Computed values

rhombohedral Al₂In₃P₅ (space group R3m, rhombohedral)
functional: r2SCAN meta-GGA
E_form: -0.49 eV/atom

Ba2Al7Sn (space group P-4m2)
functional: r2SCAN meta-GGA
E_form: -0.28 eV/atom

tetragonal TaSiNi₁₂Ga₂ (space group I4/mmm, tetragonal)
functional: DFT (PBEsol)
E_form: -0.40 eV/atom

rhombohedral AuCoRh₂Mg₄ (space group R-3m, rhombohedral)
functional: r2SCAN meta-GGA
E_form: -0.38 eV/atom

orthorhombic AgCuNi₁₂Co₂ (space group Cmmm, orthorhombic)
functional: SevenNet-0 (machine-learned potential)
E_form: 0.10 eV/atom

trigonal AlGaIn₂As₄ (space group P3m1, trigonal)
functional: DFT (PBEsol)
E_form: -0.25 eV/atom

V2PdAgS4 (space group P312)
functional: DFT (PBEsol)
E_form: -0.79 eV/atom

rhombohedral TiAl₂MnO₆ (space group R3, rhombohedral)
functional: HSE06 hybrid DFT
remark: not the ground state
E_form: -2.89 eV/atom